Task: estimate the HSE06 result for Pb4SSeTe2 in C2/m, no. 12.
Answer: calculated smallest valence-to-conduction band gap at the same k-point 0.817 eV